Calculated properties

## In-on-Al substitutional defect near the amorphous Al2O3/amorphous InGaZnO4 heterointerface, a-InGaZnO4 side, 0.2 Å from interface 1, site with 5 O nearest neighbors
HSE06 hybrid DFT results
remark: one site in one model
integrated spin density in charge state +1: 1 μ_B
minimum bond length at the In atom (In–O bond), charge state +1: 1.98 Å
Q(In) from IAO analysis, charge state +1: 1.27 e
highest Hirshfeld atomic spin density, on O, q = +1: 0.48 μ_B